First-principles data

transition-state theory on RPBE//r2SCAN+rVV10 gives the reaction O-Ge(OMe)3* + H2O → O-Ge(OH)(OMe)2* + MeOH (co-reactant's ligand exchange; following O-H* + Ge(OMe)4 → O-Ge(OMe)3* + MeOH; the grafted Ge is bonded to one O of the surface) on α-cristobalite SiO2(101) with 4.9 single silanols per nm² (1.63 nm² cell) (remark: r2SCAN+rVV10 missed its lab check on barriers; a higher saddle may lie on the way; this method's largest rise lies between other states) a log10 surface reaction rate constant (s⁻¹, from the adsorbed state, 300 °C) of 5.6 and a log10 surface reaction rate constant (s⁻¹, from the adsorbed state, 400 °C) of 6.7.